[r2SCAN meta-GGA] Sr2SnPbSi [Pm], -1.2% biaxial strain in the (010) plane: V/N = 31 A^3/atom
[DFT-LDA] Pb2Ti3O8 [C2/m], +0.5% biaxial strain in the (010) plane: V/N = 13 A^3/atom
[PET-OMat-S (machine-learned potential)] HfRhNiCu [Pmmm], +0.8% biaxial strain in the (001) plane: V/N = 14 A^3/atom
[LAK] KNa2Au3SbAs [R3m]: V/N = 27 A^3/atom
[SevenNet-l3i5 (machine-learned potential)] Ti2WNi [Immm]: V/N = 15 A^3/atom
[r2SCAN meta-GGA] BaV2PdO8 [P-3], -1% biaxial strain in the (11-20) plane: V/N = 14 A^3/atom
[PET-MAD-S 1.6+D3(BJ) (machine-learned potential)] MgCd4Hg3S8 [P3m1]: V/N = 25 A^3/atom
[MS1] Al2S2Te [I41md]: V/N = 26 A^3/atom
[r2SCAN+SOC] AuGeAs2 [C2/m], at 10 GPa: V/N = 18 A^3/atom
[r2SCAN meta-GGA] GaAl4As2P3 [I-4m2]: V/N = 21 A^3/atom
[HSE06 hybrid DFT] LaScCu2O2Te2 [P4mm]: V/N = 19 A^3/atom
[PET-MAD-S 1.6 (machine-learned potential)] RbBr2 [C2/m]: V/N = 40 A^3/atom
[HISS] TiNi4 [I4/m]: V/N = 11 A^3/atom
[DFT (PBEsol)] NbPdGeSi [Pmn21]: V/N = 16 A^3/atom
[HSE06 hybrid DFT] La2CF2 [P-3m1]: V/N = 18 A^3/atom
[DFT (PBEsol)] Cu2CdSiSSe3 [Cm]: V/N = 21 A^3/atom